Within HISS, YSnSi [Fdd2] (remark: doubtful: the cell and its end members may not have kept one structure) is found to have a ΔE_mix vs. I41/amd YSi2 and I41/amd YSn2 of 84.63 meV per atom.